TlCe2CuS4 (Cmcm) was studied in r2SCAN shifted to the HSE06 gap, where its n_∞ equals 2.40, its electronic part of the relative permittivity (ε_el) equals 5.75, its n at 589 nm equals 2.55, its long-wavelength refractive-index anisotropy equals 0.062, its 589 nm birefringence equals 0.065 and its threshold energy for direct absorption of 1 per micrometer equals 2.66 eV.

C6H16Cl2GeN8 (C2/c) was studied in r2SCAN+rVV10 shifted to the HSE06 gap, where its n_∞ equals 1.75, its electronic part of the relative permittivity (ε_el) equals 3.05, its n at 589 nm equals 1.78, its long-wavelength refractive-index anisotropy equals 0.219, its 589 nm birefringence equals 0.240 and its Abbe number V_d equals 33.